First-principles data

Formula, Space group, System, Theory, Remark, Result
amorphous In-Ga-Zn oxide (In:Ga:Zn = 1:2:1), -, "Ga atom (bonded to 4 O at 1.82 to 1.85 Å), defect-free, quenched sample 8", LAK on r2SCAN geometries, such values missed their lab check; a learned potential made the glass, NQCC C_Q for Ga-71 13.5 MHz
a-In-Ga-O (cation ratio In:Ga = 2:1), -, "Ga atom (bonded to 4 O; 2.86 Å from the defect) at interstitial H (charge +1; as a hydroxyl; nearest metals Ga at 2.4 Å, In at 2.6 Å, Ga at 2.9 Å, In at 2.9 Å and In at 3.1 Å)", r²SCAN, such values missed their lab check; a learned potential made the glass, NQCC C_Q for Ga-71 13.5 MHz; ηQ 0.70
TiSi₂, #63, "suspended (010)-oriented film, 4.28 nm in thickness,, 31 atomic layers, both faces Si-terminated and cut 1.99 Å above the next Ti layer, 300 K, current along [100], by projection on atomic spheres", r²SCAN, -, "layer-resolved ballistic conductance fraction (layer 13 from the top, Si plane) 0.5 %; layer-resolved ballistic conductance fraction (layer 14 from the top, Si plane) 0.5 %; layer-resolved ballistic conductance fraction (layer 15 from the top, Ti plane) 5.4 %; layer-resolved ballistic conductance fraction (layer 16 from the top, Si plane) 1.2 %; layer-resolved ballistic conductance fraction (layer 17 from the top, Ti plane) 5.4 %; layer-resolved ballistic conductance fraction (layer 18 from the top, Si plane) 0.5 %"
"cubic SiC (3C, F-43m) with 6.25% of the silicon atoms replaced by vanadium (3.0×10²¹ cm⁻³)", -, "periodic array of neutral dopants, at the undoped r2SCAN lattice, site symmetry -42m, no spin-orbit coupling", r²SCAN, "not checked against measurements; another form is close in energy, and other methods may prefer it; one dopant per cell can't show mixed charge states", number of free carriers each dopant contributes to the host bands 0.00
alpha-BeO, -, "F-for-O substitution, net spin 1 μB at charge 0 and 0 μB at charge -1", r²SCAN, "one charge is never the lowest (negative U); such barriers missed their lab check, and real ones can be far lower", "height of the crossing point above the initial-state minimum in the configuration coordinate diagram, electron capture at q = 0 0.03 eV; Marcus barrier for electron capture in charge state 0 0.02 eV; Marcus barrier for hole capture in charge state -1 2.06 eV"
orthorhombic Sb₂Se₃, #62, "C-for-Se substitution, on the 4c site with 3 Sb neighbours at a mean 2.87 Å, in the growth that favours it most, with chemical potentials relative to the elements of 0 eV for C and -0.48 eV for Se", r2SCAN+rVV10 with HSE06 band edges, not checked against measurements, "formation energy (charge -2, Fermi level at VBM) 5.08 eV; formation energy (EF = Eg/2) 3.67 eV"
isolated Sb adatom at the A-type step (square microfacet) of Co(0001), -, -, transition-state theory on r2SCAN+rVV10 with RPBE's prefactor, "this method missed its lab check on barriers; the prefactor is assumed, and may be tenfold off", rate constant k(25 °C) per path for descent of the step by the exchange mechanism 9.6e+07 s⁻¹; rate constant k(100 °C) per path for descent of the step by the exchange mechanism 6.4e+08 s⁻¹; rate constant k(250 °C) per path for descent of the step by the exchange mechanism 5.6e+09 s⁻¹; rate constant k(400 °C) per path for descent of the step by the exchange mechanism 1.9e+10 s⁻¹
t-phase HfO₂ (P42/nmc) with 6.25% Gd (cation-site basis) and 1.56% compensating O vacancies (O-site basis), -, "clamped to the polar phase's (001) plane at 0% biaxial strain, in its own lowest orientation, one quasi-random Hf30Gd2O63 cell", r2SCAN+rVV10, "the tetragonal cell is distorted, and is tetragonal only on average", V per cation 33.66 Å^3; mean in-plane stress (tensile positive) 0.5 GPa
Ru(0001) with a quarter monolayer of atomic oxygen adsorbed at hcp hollows in a (2×2) arrangement, -, "C atom (bonded to 3 H and N; one of 4 alike) of intact adsorbed Mo(NtBu)2(NMe2)2, coverage 0.57 per nm²", PBEsol ΔSCF on r2SCAN+rVV10 geometries, "its lab check passed, but had no case like this", "C 1s binding energy (referenced to the Fermi level, calibrated to one measured line) 284.71 eV"
zinc blende GaAs, #216, "vacancy-C pair (V(As)–C(As)), net spin 0 μB at charge 0 and 1 μB at charge -1, in a metastable form at charge 0", r²SCAN, one charge is never the lowest (negative U), mass-weighted displacement ΔQ between charge states 0 and -1 5.32 amu^½ Å; largest shift in atomic position between the relaxed 0 and -1 charge states 0.58 Å
Pt₂Si, #139, "suspended (112)-oriented film, 0.81 nm in thickness,, 4 atomic layers, 300 K, current along [11-1]", PBEsol + non-self-consistent spin-orbit coupling on rescaled r2SCAN geometries, not checked against measurements, ballistic conductance per unit width 7.82 G₀/nm; ballistic electrical conductance divided by cross-section area 0.746 ×10¹⁵ S/m²; bulk-normalized ballistic conductance per area 0.986; ratio of electrical conductivity to that of the bulk for a common constant relaxation time 0.800
tetragonal rutile SnO₂, -, "Zn-Nb pair (Zn(Sn)–Nb(Sn)), charge 0, spin 1/2, about Cs symmetry, nucleus: Sn with 6 O at 2.01 to 2.14 Å, 2.14 Å from the atom with the most spin", DD-PBE0 on HSE06 geometries, -, atomic spin population (Voronoi partitioning) -0.006 electrons
elementary step HCHO* → HCO* + H* on Cl-covered Mo(110) with 8.9 preadsorbed Cl atoms per nm², -, 1.12 nm² cell, harmonic transition-state theory on rev-vdW-DF2, "this method missed its lab check on clean surfaces' barriers; the layer rearranges into a higher form than its reference, and a lower one may exist; any barrier to entering the layer is left out", "log10 of the reactive sticking probability at 300 °C, assuming no blocking by the layer -3.3"
a free-standing (011) film of 8 cation layers cut from polar orthorhombic (Pca21) Hf0.5Zr0.5O2, -, "polar axis c, Hf and Zr in alternate planes, at +1.5% biaxial strain, bare", one-shot HSE06 on r2SCAN+rVV10 orbitals and geometries, not checked against measurements, ΔE_bulk of the parent crystal at the same strain vs. the strain-free m-phase (P21/c) 82.8 meV per cation
m-ZrO₂, -, "Te-for-O substitution, charge -1, spin 1/2, on the O site with 3 Zr at a mean 2.09 Å, about C1 symmetry, nucleus: Zr with 7 O at 2.04 to 2.39 Å and 1 Te at 3.41 Å, 4.12 Å from the atom with the most spin", DD-PBE0 on HSE06 geometries, "hardly checked against measurements for such a metal; the orbital term is left out, and may be large; the isotropic part lacks core polarization", anisotropic component (A∥ − A_iso)/2 of the ⁹¹Zr hyperfine tensor 0.84 MHz
gaseous Ru(OSi(OSiH3)3)Cp(CO)2, -, -, ωB97X-D3(BJ), -, total dipole moment 5.87 D